* K3CuC4 (R-3m): DFT (r2SCAN) V/N 24 Å^3/atom
* tetragonal sodium orthothiosilicate (P-421c, no. 114): DFT (PBE) V/N 23 Å^3/atom
* orthorhombic MnNiAs (Pnma, no. 62): r²SCAN+rVV10 V/N 14 Å^3/atom
* TiNbSi (P-62m): DFT (PBE) V/N 16 Å^3/atom
* cubic ordered ScIn0.5Ga0.5 (Fm-3m, no. 225): DFT (r2SCAN) V/N 21 Å^3/atom
* triclinic SiB2P2 (P1, no. 1), no spin: DFT (r2SCAN) V/N 13 Å^3/atom
* trigonal Si6C8N3F15 (P3, no. 143): DFT (PBEsol) V/N 14 Å^3/atom
* triclinic iodine pentoxide (P-1, no. 2): r²SCAN+rVV10 V/N 17 Å^3/atom